Calculated properties

reaction MoHCp2* → MoH(Cp)* + (Cp)* on Si-terminated Mo5Si3(110) by rev-vdW-DF2 (remark: this method missed its lab check; the barrier may be far too high, as the path may not begin at the reactant's lowest pose) -> intrinsic activation energy of the surface step, from the adsorbed reactant 0.49 eV
reaction Hf(CpH)(NH2)Cl* → Hf(NH2)Cl* + CpH* on Hf/N-terminated HfN(100) by r²SCAN+rVV10//rev-vdW-DF2 (remark: the same calculation in rev-vdW-DF2 missed its lab check; the barrier may be too low, as DFT didn't follow the whole path) -> intrinsic activation energy of the surface step, from the adsorbed reactant 1.75 eV
surface decomposition of AlHF2* to AlF2* + H* on the Al termination of NiAl(100) by optB88-vdW//rev-vdW-DF2 (remark: the same calculation in rev-vdW-DF2 missed its lab check) -> intrinsic activation energy of the surface step, from the adsorbed reactant 0.39 eV, transition-state energy referenced to the vapor-phase reactant -2.18 eV
the reaction CH3CH(CH2)CH3* → CH3C(CH2)CH3* + H* on Al/Ru-terminated RuAl(110) by rev-vdW-DF2 (remark: this method missed its lab check) -> intrinsic activation energy of the surface step, from the adsorbed reactant 0.09 eV
Si3H8* → SiH3SiH2SiH2* + H* on the Si-terminated TaSi2(10-12) surface with 7.9 CH3O/nm² preadsorbed, A = 1.53 nm² by rev-vdW-DF2 (remark: this method missed its lab check on clean surfaces' barriers; the surface itself rearranges; the layer rearranges into a lower form than its reference; an adsorbed state may be short-lived; it may split as it lands; the layer has a lower arrangement that the search missed; counts from the reactant's rearranged layer; the top may be too high, as its layer is in a higher form than the reactant's; the search may have missed a lower arrangement of the layer; may include a further rebuilding of the surface; getting through the layer probably has a higher barrier) -> intrinsic activation energy of the surface step, from the adsorbed reactant 1.16 eV
Cu(P(CH3)3)* -> Cu* + P(CH3)3* on θ-CuAl2(101), Al/Cu terminated by r²SCAN+rVV10//rev-vdW-DF2 (remark: the same calculation in rev-vdW-DF2 missed its lab check) -> intrinsic activation energy of the surface step, from the adsorbed reactant 0.74 eV
the reaction CH3OH* → CH3* + OH* on Rh(111) precovered with 1.9 (MeCp) per nm², 1.57 nm² cell by optB88-vdW//rev-vdW-DF2 (remark: the same calculation in rev-vdW-DF2 missed its lab check on clean surfaces' barriers) -> intrinsic activation energy of the surface step, from the adsorbed reactant 1.96 eV, reverse activation barrier from the separately adsorbed products 2.20 eV, transition-state energy referenced to the vapor-phase reactant 1.37 eV
the reaction Al(C2H5)I* → AlI* + C2H5* on Al-terminated D023-ZrAl3(110) by optB88-vdW//rev-vdW-DF2 (remark: the same calculation in rev-vdW-DF2 missed its lab check) -> intrinsic activation energy of the surface step, from the adsorbed reactant 0.46 eV
the reaction C6H6* → cyclo[CCHCHCHCHCH]* + H* on Ru/Si-terminated CsCl-type RuSi(110) precovered with 14.4 Si per nm², 0.97 nm² cell by rev-vdW-DF2 (remark: this method missed its lab check on clean surfaces' barriers) -> intrinsic activation energy of the surface step, from the adsorbed reactant 1.37 eV, transition-state energy referenced to the vapor-phase reactant 0.85 eV
reaction Al(CH3)2Cl* → Al(CH3)2* + Cl* on Al-terminated γ-TiAl(110) precovered with 8.8 CH3 per nm², A = 1.37 nm² by rev-vdW-DF2 (remark: this method missed its lab check on clean surfaces' barriers; the surface itself rearranges; the layer rearranges into a lower form than its reference; an adsorbed state may be short-lived; the layer has a lower arrangement that the search missed; the barrier may be too high, as the path starts above the reactants' lowest state; the saddle has no imaginary mode on a rigid slab; counts from the reactant's rearranged layer; the top may be too high, as its layer is in a higher form than the reactant's; the search may have missed a lower arrangement of the layer; may include a further rebuilding of the surface; the layer is metastable) -> intrinsic activation energy of the surface step, from the adsorbed reactant 1.27 eV
cleavage of adsorbed H2O to adsorbed OH plus adsorbed H on Mo(110) precovered to 1.1 PhMe per nm², A = 1.75 nm² by optB88-vdW//rev-vdW-DF2 (remark: the same calculation in rev-vdW-DF2 missed its lab check on clean surfaces' barriers) -> intrinsic activation energy of the surface step, from the adsorbed reactant 0.42 eV, reverse activation barrier from the separately adsorbed products 1.87 eV
formation of N(CH3)2* and an adsorbed silicon atom from SiN(CH3)2* on silicon/titanium-terminated Ti5Si3(0001) by rev-vdW-DF2 (remark: this method missed its lab check; the program warned about an electronic state) -> intrinsic activation energy of the surface step, from the adsorbed reactant 0.95 eV
the reaction MoOI* → MoI* + O* on Mo/Si-terminated tetragonal MoSi2(110) by RPBE//rev-vdW-DF2 (remark: the saddle has no imaginary mode on a rigid slab) -> intrinsic activation energy of the surface step, from the adsorbed reactant 1.23 eV
reaction Ni(dmap)2* → Ni(CH3N(CH3)CHCH(CH3)O)(dmap)* + H* on Ni/Si-terminated NiSi(111) precovered with 7.8 Ni per nm², 1.54 nm² cell, dmap: 1-dimethylamino-2-propoxide by RPBE//rev-vdW-DF2 -> intrinsic activation energy of the surface step, from the adsorbed reactant 1.86 eV, transition-state energy referenced to the vapor-phase reactant 0.93 eV
reaction Ru(tmm)(CO)3* → Ru(CH2C(CH)CH2)(CO)3* + H* on Ru(10-15) precovered with 8.9 NH per nm², 1.69 nm² cell, tmm: trimethylenemethane by r²SCAN+rVV10//rev-vdW-DF2 (remark: the same calculation in rev-vdW-DF2 missed its lab check on clean surfaces' barriers) -> intrinsic activation energy of the surface step, from the adsorbed reactant 1.12 eV, transition-state energy referenced to the vapor-phase reactant -1.19 eV, change in apparent activation energy relative to the clean surface, both measured from the gas phase 3.50 eV
the reaction CoCp(CO)2* → Co(cyclo[CCHCHCHCH])(CO)2* + H* on Co/Si-terminated CoSi(100) precovered with 14.1 Si per nm², 1.56 nm² cell by RPBE//rev-vdW-DF2 (remark: the surface itself rearranges; the barrier may be too high, as the path starts above the reactants' lowest state; the reactant is unbound in this method, so this means little) -> intrinsic activation energy of the surface step, from the adsorbed reactant 0.95 eV
reaction CoCp(CO)2* → Co(CO)2* + (Cp)* on Co(0001) by RPBE//rev-vdW-DF2 (remark: the path may rise further; only an estimate, as no saddle converged) -> intrinsic activation energy of the surface step, from the adsorbed reactant 1.73 eV, transition-state energy referenced to the vapor-phase reactant 1.26 eV
the reaction Ir(CH2CHCH2)3* → Ir(CH2CHCH2)2(CH2CCH2)* + H* on Ir(111) precovered with 3.7 NH per nm², 1.61 nm² cell by RPBE//rev-vdW-DF2 (remark: the layer rearranges into a lower form than its reference; counts from the reactant's rearranged layer; the top may be too high, as its layer is in a higher form than the reactant's; the search may have missed a lower arrangement of the layer; the barrier may be too low, as DFT didn't follow the whole path; the reactant is unbound in this method, so this means little) -> intrinsic activation energy of the surface step, from the adsorbed reactant 0.77 eV
HN(CH3)2* → N(CH3)2* + H* step on the (001) face of Al/Cu-terminated η2-CuAl, indexed with b < c < a by RPBE//rev-vdW-DF2 -> intrinsic activation energy of the surface step, from the adsorbed reactant 1.08 eV, transition-state energy referenced to the vapor-phase reactant 0.41 eV
scission of surface-bound Ti(C6H6)2 into surface-bound Ti(C6H6) and C6H6 on the N/Ti termination of TiN(100) by rev-vdW-DF2 (remark: this method missed its lab check; the path may rise further; only an estimate, as no saddle converged) -> intrinsic activation energy of the surface step, from the adsorbed reactant 2.02 eV, transition-state energy referenced to the vapor-phase reactant 1.09 eV
SiH3N(CH3)2(a) → SiH2N(CH3)2(a) + H(a) on Si-terminated CoSi2(111) predosed to a coverage of 9.0 Cl atoms/nm², A = 1.12 nm² by rev-vdW-DF2 (remark: this method missed its lab check on clean surfaces' barriers; the surface itself rearranges; the layer rearranges into a higher form than its reference, and a lower one may exist; may include a further rebuilding of the surface) -> intrinsic activation energy of the surface step, from the adsorbed reactant 1.22 eV, transition-state energy referenced to the vapor-phase reactant 0.81 eV
SiI3OCH3(a) → SiI2OCH3(a) + I(a) on Si-terminated NbSi2(10-12) predosed to a coverage of 11.7 O atoms/nm², A = 1.53 nm² by rev-vdW-DF2 (remark: this method missed its lab check on clean surfaces' barriers; the surface itself rearranges; the layer has a lower arrangement that the search missed; the layer rearranges into a higher form than its reference, and a lower one may exist; may include a further rebuilding of the surface) -> intrinsic activation energy of the surface step, from the adsorbed reactant 0.69 eV
the reaction CO* → C* + O* on Si-terminated HfSi(210) (axes b < c < a) by rev-vdW-DF2 (remark: this method missed its lab check; the surface itself rearranges) -> intrinsic activation energy of the surface step, from the adsorbed reactant 1.44 eV, transition-state energy referenced to the vapor-phase reactant 0.01 eV
N(CH3)2 loss from AlH(N(CH3)2)* to give AlH* + N(CH3)2* on Ni2Al3(10-11) (Al-terminated) by optB88-vdW//rev-vdW-DF2 (remark: the same calculation in rev-vdW-DF2 missed its lab check) -> intrinsic activation energy of the surface step, from the adsorbed reactant 0.66 eV